Formula; Symmetry; Theory; Remark; Mixing energy relative to SrPdSi3 and SrPdGe3 in the I4mm structure [meV per atom]
Sr2Pd2SiGe5; Amm2; TPSS; doubtful: it includes the strain energy of another functional's geometry; 3.073